When defect chalcopyrite CdGa2Se4 (space group I-4) is calculated with r²SCAN+D4, the mass density is 5.26 g/cm^3 and the energy above the convex hull of competing phases is -19 meV/atom. In experiments on it, the density is 5.32 g/cm³ (defect chalcopyrite). When Cs2Hg3Se4 (space group #72) is calculated with a fit to the RPA's screening (on r²SCAN's bands), the screening parameter is 1.18 Å⁻¹. When Li2ZrTeO6 (space group #146) is calculated with r²SCAN, of the electrons alone, at long wavelengths, the RI is 1.993 and the Δn is 0.042. We ran r²SCAN on tetragonal SiS2 (space group #122) and found that its calculated min. direct gap is 3.70 eV.